Calculated properties

When a Pd atom occupying an Al lattice site in AlN (charge -3, atom: Al with 4 N at 1.84 to 1.98 Å and 1 Pd at 2.58 Å, 2.6 Å from the defect) is calculated with HSE06 ΔSCF on r²SCAN geometries (remark: such values missed their lab check, which had only other elements), the Al 2p core-level shift relative to the perfect crystal is -1.62 eV.

We ran PBEsol ΔSCF on HSE06 geometries on an Al atom (bonded to 3 O at 1.82 to 1.90 Å and 2 Al at 2.66 to 2.83 Å; 1.2 Å from the defect's centre; 3.7 Å into the amorphous Al2O3 from the interface) at an O vacancy (charge 0; 2.8 Å into the amorphous Al2O3 from the interface) in a stack of Al2O3 on the As-terminated (001) face of In0.5Ga0.5As (remark: atoms' shifts narrowly missed their lab check; one small model of the interface; the alloy is an ordered stand-in; a final state kept from drawing electrons into an empty level; the frozen core made Al's shifts 12% off in test molecules; not converged with the cell's size) and found that its Al 2p binding energy shift relative to the average inside the defect-free amorphous Al2O3 is -0.49 eV and its Al 2p initial-state shift with respect to the average binding energy in the interior of the amorphous Al2O3 without the defect is 0.27 eV.

We ran HSE06 ΔSCF on r²SCAN geometries on a complex of an Al atom occupying a Ga lattice site and interstitial Li in GaN (charge +1, atom: Al with 4 N at 1.89 to 1.92 Å, part of the defect) (remark: such values missed their lab check, which had only other elements) and found that its Al 2p XPS chemical shift vs. Al on the Ga site (q = 0) is 0.45 eV.

When an Al atom (bonded to 4 O at 1.76 to 1.86 Å; 2.1 Å from the defect's centre; 2.2 Å into the amorphous Al2O3 from the interface at the Ga face (0001) of GaN) at an O vacancy with added 2 H (charge +2; 0.9 Å into the amorphous Al2O3 from the interface at the Ga face (0001) of GaN) in a stack of Al2O3 on (0001)-oriented GaN is calculated with r²SCAN ΔSCF on HSE06 geometries (remark: atoms' shifts narrowly missed their lab check; one small model of the interface; the glass has partly ordered; the frozen core made Al's shifts 12% off in test molecules), the Al 2p binding energy shift with respect to the same atom without the defect is 1.50 eV.

We ran r²SCAN ΔSCF on a complex of an Al atom occupying a Hf lattice site and a Lu atom occupying a Hf lattice site in monoclinic HfO2 [P2_1/c, #14] (charge -2, atom: Al with 6 O at 1.86 to 2.11 Å, part of the defect) (remark: such values missed their lab check, which had only other elements) and found that its Al 2p XPS chemical shift vs. Al on the Hf site (q = -1) is -0.37 eV, its initial-state contribution to the Al 2p core-level shift relative to substitutional Al on the Hf site in charge state -1 is -0.38 eV and its final-state relaxation contribution to the Al 2p BE shift (reference: Al on the Hf sublattice at charge -1) is 0.01 eV.

We ran HSE06 ΔSCF on an Al atom (bonded to 4 O at 1.86 to 2.08 Å; 1.6 Å from the defect's centre; 4.1 Å into the amorphous Al2O3 from the interface at the Ga face (0001) of Al0.25Ga0.75N) at an O vacancy (charge 0; 3.6 Å into the amorphous Al2O3 from the interface at the Ga face (0001) of Al0.25Ga0.75N) in a stack of Al2O3 on (0001)-oriented Al0.25Ga0.75N (remark: atoms' shifts narrowly missed their lab check; one small model of the interface; the glass has partly ordered; the frozen core made Al's shifts 12% off in test molecules) and found that its Al 2p binding energy shift with respect to the same atom without the defect is -0.92 eV.

We ran HSE06 ΔSCF on an Al atom (bonded to 4 O at 1.71 to 1.78 Å; 4.9 Å from the defect's centre; 0.9 Å into the amorphous Al2O3 from the interface) at an O vacancy with added H (charge +3; 2.1 Å into the amorphous InGaZnO4 from the interface) in a stack of amorphous Al2O3/amorphous InGaZnO4 heterostructure (remark: atoms' shifts narrowly missed their lab check; one small model of the interface; includes a wider rearrangement of the stack; an unsure alignment; atoms move off their sites; the passivant doesn't stay bonded at the defect; the frozen core made Al's shifts 12% off in test molecules) and found that its Al 2p binding energy shift with respect to the same atom without the defect is 0.43 eV.

When Al on Y's site next to interstitial O in cubic Y2O3 [Ia-3] (charge +2, on the Y site with 6 O at 2.25 to 2.33 Å, atom: Al with 5 O at 1.83 to 1.95 Å, part of the defect) is calculated with PBEsol ΔSCF on r²SCAN geometries (remark: such values missed their lab check, which had only other elements), the Al 2p XPS chemical shift vs. Al on the Y site (q = 0) is 0.80 eV.